DFT results

formula & space group & theory & remark & result \\
\hline
BaSbSe2F & P-1 & r2SCAN+SOC & The undoped crystal's own electrons and holes change the coefficient by 10 μV/K or more up to 10¹⁸ per cm³ at 900 K, and the second set's often at heavier doping and lower temperature too. Those values hang on the gap, and on giving electrons and holes the same relaxation time. r2SCAN usually makes a gap too narrow. HSE06 gives these bands a gap of 1.78 eV & Seebeck coefficient α at 900 K without doping -663 μV/K \\
Sr3Al2As4 & C2/c & r2SCAN+SOC & - & S (undoped, highest-σ direction, 900 K) 503 μV/K; intrinsic S at T = 900 K along the principal axis with the second-largest σ -178 μV/K; undoped Seebeck coefficient along the third-best conducting direction at 900 K -127 μV/K \\